Nd2O2Te(102) on SrTiO3(100) / r2SCAN+rVV10 with HSE06 band edges (remark: 4f levels left out) / VBM of the film relative to the substrate: 2.55 eV / CBM of the film relative to the substrate: 1.39 eV
Ibam Ba2ZnAs2(010) on Fm-3m SrTe(100) / r2SCAN+rVV10 with HSE06 band edges / VBM of the film relative to the substrate: 0.853 eV / CBM of the film relative to the substrate: -0.228 eV
Mg2GeO4(110) on Rb2Te(110), coincidence cell 2 / r2SCAN+rVV10 with HSE06 band edges / VBM of the film relative to the substrate: -2.76 eV / CBM of the film relative to the substrate: -0.0356 eV
Pnma TcP3(100) on P4/nmm SnO(001) / r2SCAN+rVV10 with HSE06 band edges / VBM of the film relative to the substrate: -0.277 eV / CBM of the film relative to the substrate: 0.431 eV
CuGaS2(110) on BaNb2O6(010) / r2SCAN+rVV10 with HSE06 band edges / VBM of the film relative to the substrate: 3.43 eV / CBM of the film relative to the substrate: 1.27 eV
I4/mmm Li2CN2(101) on I41/amd CaCrO4(101) / r2SCAN+rVV10 with HSE06 band edges / VBM of the film relative to the substrate: 2.56 eV / CBM of the film relative to the substrate: 3.92 eV
Sr4As2O(110) on TiO2(110) (P42/mnm) / r2SCAN+rVV10 with HSE06 band edges / VBM of the film relative to the substrate: 2.83 eV / CBM of the film relative to the substrate: 1.21 eV
P-3m1 Ba3MgNb2O9(01-11) on Pm-3m BaSnO3(100) / r2SCAN+rVV10 with HSE06 band edges / VBM of the film relative to the substrate: -0.0500 eV / CBM of the film relative to the substrate: 1.62 eV
CaCO3(10-14) on NaNO3(10-14) / r2SCAN+rVV10 with HSE06 band edges / VBM of the film relative to the substrate: 0.577 eV / CBM of the film relative to the substrate: 2.58 eV
KZnF3(100) on GaAs(100), coincidence cell 2 / r2SCAN+rVV10 with HSE06 band edges / VBM of the film relative to the substrate: -3.33 eV / CBM of the film relative to the substrate: 1.74 eV
BaMg2P2(0001) on AgScSe2(10-10) / r2SCAN+rVV10 with HSE06 band edges / VBM of the film relative to the substrate: -0.349 eV / CBM of the film relative to the substrate: 0.0567 eV
P-3m1 SrMg2As2(0001) on I4/mmm XeF2(110) / r2SCAN+rVV10 with HSE06 band edges / VBM of the film relative to the substrate: 2.09 eV / CBM of the film relative to the substrate: 0.0667 eV